Computed values

[AlMe2Cl]2 adsorbed on α-cristobalite SiO2(101) with 4.9 single silanols per nm², adsorbed without dissociation, 0.61/nm² by rev-vdW-DF2//r2SCAN+rVV10 (remark: the same calculation in r2SCAN+rVV10 missed its lab check; partly dissociated, with a bond stretched by over 18%) → adsorption energy E_ads (negative = exothermic) -0.79 eV
Si(100)-(2×1) with one NH2 and one H on each dimer (NH2 all on the same side of the row) and adsorbed HF, adsorbed without dissociation, 0.85/nm² by RPA+rSE@PBEsol//r2SCAN+rVV10 (remark: not checked against measurements) → adsorption energy E_ads (negative = exothermic) -0.74 eV
NiCp2 adsorbed on bare Rh(111), adsorbed without dissociation, 1.01/nm² by r2SCAN+rVV10 (remark: this method missed its lab check; partly dissociated, with a bond stretched by over 18%; the clean slab may have lower forms) → adsorption energy E_ads (negative = exothermic) -3.55 eV
AlEt3 adsorbed on bare TiN(100), adsorbed without dissociation, 0.86/nm² by rev-vdW-DF2 (remark: the same calculation in r2SCAN+rVV10 missed its lab check; counts from the monomer, though the vapour can be largely dimers) → adsorption energy E_ads (negative = exothermic) -1.94 eV